We ran DFT-r2SCAN on a single Cl atom inserted into amorphous Al₆₀Ti₄₀ (in one cell, at the most stable site, with nearby atoms Ti 2.34, Ti 2.34, Ti 2.45, Ti 2.63, Al 2.66 Å away, without zero-point energy) (remark: not checked against measurements; a most stable site has a host atom moved to another place, and a lower one may have been missed; a learned potential made the glass) and found that its energy of solution per solute atom at the most favorable site with respect to gas-phase Cl₂ is -0.62 eV.

When a single F atom inserted into amorphous Cu₅₀Ta₅₀ (single-cell value, strongest binding site, Ta neighbor distances 2.14/2.17/2.24/2.53 Å, w/o ZPE) is calculated with PBEsol on rescaled r2SCAN geometries (remark: not checked against measurements; a learned potential made the glass), the energy of solution per solute atom at the most favorable site with respect to gas-phase F₂ is -2.03 eV.

When a single F atom inserted into amorphous W₃₆Si₁₄N₅₀ (single cell, most stable site, neighbours Si 1.62, Si 2.47, N 2.53 Å, no ZPE) is calculated with PBEsol on rescaled r2SCAN geometries (remark: not checked against measurements; the glass itself settled at a site, which makes this unsure; a most stable site has a host atom moved to another place, and a lower one may have been missed; a learned potential made the glass), the energy of solution per solute atom at the most favorable site with respect to gas-phase F₂ is -4.17 eV.

When an extra S atom in amorphous Ta4N5 (mean over cells, without zero-point energy) is calculated with PBEsol on rescaled r2SCAN geometries (remark: not checked against measurements; a most stable site has a host atom moved to another place, and a lower one may have been missed; a site's energy may be too low, if the glass itself settled; a learned potential made the glass), the solution energy E_sol at the lowest-energy site (per atom, referenced to triplet S₂ gas) is -2.26 eV.

When a single H atom inserted into amorphous Ta₅₀C₂₅N₂₅ (single cell, most stable site, neighbours Ta 1.95, Ta 1.96, C 2.51 Å, no ZPE) is calculated with RPBE on rescaled r2SCAN geometries (remark: not checked against measurements; a learned potential made the glass), the energy of solution per solute atom at the most favorable site with respect to gas-phase H₂ is -0.14 eV.

We ran DFT-r2SCAN on a single Br atom inserted into amorphous Ta₃₆Si₁₄N₅₀ (in one cell, at the most stable site, with nearby atoms Ta 2.63, Si 2.69, N 2.70, N 2.72, N 2.80, N 2.81, Ta 2.84, Ta 2.87, N 2.88, N 2.93, Ta 3.09 Å away, without zero-point energy) (remark: not checked against measurements; the glass itself settled at a site, which makes this unsure; a learned potential made the glass) and found that its energy of solution per solute atom at the most favorable site with respect to gas-phase Br₂ is 0.92 eV.

When a single O atom inserted into amorphous VN (begun with parallel moments, in one cell, at the most stable site, with nearby atoms V 1.92, V 1.95, V 2.00, V 2.08 Å away, without zero-point energy) is calculated with r2SCAN on rescaled PBEsol geometries (remark: not checked against measurements; this functional tends to overestimate metals' moments; the glass itself settled at a site, which makes this unsure; a learned potential made the glass), the solution energy E_sol at the lowest-energy site (per atom, referenced to triplet O₂ gas) is -3.20 eV.

We ran RPBE on rescaled r2SCAN geometries on a single C atom inserted into amorphous Ti₄₂Si₈N₅₀ (avg. over cells, w/o ZPE) (remark: not checked against measurements; a most stable site has a host atom moved to another place, and a lower one may have been missed; a learned potential made the glass) and found that its solution energy per atom at the lowest-energy site, referenced to diamond is -0.40 eV.

We ran PBEsol on rescaled r2SCAN geometries on a single H atom inserted into amorphous W₃₆Si₁₄N₅₀ (in one cell, at the most stable site, with nearby atoms N 1.03, Si 2.23, W 2.63 Å away, without zero-point energy) (remark: not checked against measurements; a learned potential made the glass) and found that its energy of solution per solute atom at the most favorable site with respect to gas-phase H₂ is -0.47 eV.

When a single H atom inserted into amorphous W₄N (avg. over cells, w/o ZPE) is calculated with RPBE on rescaled r2SCAN geometries (remark: not checked against measurements; a learned potential made the glass), the energy of solution per solute atom at the most favorable site with respect to gas-phase H₂ is -0.06 eV.

When a single N atom inserted into amorphous Ta₅₀C₂₅N₂₅ (avg. over cells, w/o ZPE) is calculated with RPBE on rescaled r2SCAN geometries (remark: not checked against measurements; a most stable site has a host atom moved to another place, and a lower one may have been missed; a cell of the glass isn't fully settled; a learned potential made the glass), the energy of solution per solute atom at the most favorable site with respect to gas-phase N₂ is -1.30 eV.

When a single Cl atom inserted into amorphous Ru₃₇Ta₃₇N₂₆ (avg. over cells, w/o ZPE) is calculated with RPBE on rescaled r2SCAN geometries (remark: not checked against measurements; a most stable site has a host atom moved to another place, and a lower one may have been missed; a site's energy may be too low, if the glass itself settled; a learned potential made the glass), the energy of solution per solute atom at the most favorable site with respect to gas-phase Cl₂ is 0.27 eV.

We ran RPBE on rescaled r2SCAN geometries on a single C atom inserted into amorphous Ru₇₀Ta₃₀ (in one cell, at the most stable site, with nearby atoms Ru 2.05, Ru 2.11, Ru 2.13, Ru 2.16, Ta 2.35, Ru 2.36, Ta 2.49 Å away, without zero-point energy) (remark: not checked against measurements; a learned potential made the glass) and found that its solution energy per atom at the lowest-energy site, referenced to diamond is -0.34 eV.

We ran PBEsol on rescaled r2SCAN geometries on a single O atom inserted into amorphous Ta₅₀Si₂₀N₃₀ (single-cell value, strongest binding site, Ta neighbor distances 2.06/2.16/2.16/2.17 Å, w/o ZPE) (remark: not checked against measurements; a most stable site has a host atom moved to another place, and a lower one may have been missed; a learned potential made the glass) and found that its solution energy E_sol at the lowest-energy site (per atom, referenced to triplet O₂ gas) is -4.00 eV.

We ran PBEsol on rescaled r2SCAN geometries on a single B atom inserted into amorphous Ti₃₅Si₂₂N₄₃ (in one cell, at the most stable site, with nearby atoms N 1.46, Ti 2.08, Ti 2.37, Ti 2.47 Å away, without zero-point energy) (remark: not checked against measurements; a most stable site has a host atom moved to another place, and a lower one may have been missed; a learned potential made the glass) and found that its E_sol per atom at the most stable site, α-rhombohedral B reference is -0.30 eV.

We ran PBEsol on rescaled r2SCAN geometries on a single Cl atom inserted into amorphous Ta₅₀N₃₂O₁₈ (avg. over cells, w/o ZPE) (remark: not checked against measurements; a cell of the glass isn't fully settled; a most stable site has a host atom moved to another place, and a lower one may have been missed; a learned potential made the glass) and found that its energy of solution per solute atom at the most favorable site with respect to gas-phase Cl₂ is -1.82 eV.